DFT results

[PET-OMat-S (machine-learned potential)] Fe2CoNi (Pmmm): shear modulus (Hill average) = 46.50 GPa, Young's modulus (Hill average) = 126.3 GPa, Poisson's ratio (Hill average) = 0.358, longitudinal speed of sound in a polycrystal = 4.988 km/s, transverse speed of sound in a polycrystal = 2.345 km/s, elastic Debye temperature = 350.6 K
[MACE-MPA-0 (machine-learned potential)] ordered Mg0.5Hg0.5O (C2): shear modulus (Hill average) = 25.33 GPa, Young's modulus (Hill average) = 69.84 GPa, elastic constant C11 = 144.9 GPa, elastic constant C12 = 49.13 GPa, elastic constant C13 = 89.09 GPa, elastic constant C33 = 123.1 GPa